diamond cubic silicon in Fd3̄m, substitutional Co atom, charge -2, spin 3/2, about Td symmetry, nucleus: Co with 4 Si at 2.31 Å, part of the defect and with the most spin by DFT-HSE06 (remark: not checked against measurements; sensitive to the k-mesh) → quadrupole coupling eQVzz/h of ⁵⁹Co 0.00 MHz
4H-silicon carbide in P6₃mc, Co-for-Si substitution, 4H polytype, charge 0, spin 1/2, on the hexagonal site of Si, about Cs symmetry, nucleus: Co with 4 C at 1.92 to 1.96 Å, part of the defect and with the most spin by r²SCAN on HSE06 geometries (remark: not checked against measurements; may be spin-contaminated) → quadrupole coupling eQVzz/h of ⁵⁹Co -103 MHz